First-principles data

crystal  system  theory  energy relative to the unstrained cell [meV/atom]  uniaxial stress, positive in tension [GPa]
cubic perovskite LaAlO₃  ε_[111] = +3%, uniaxial  DFT (PBEsol)  10.59  10.62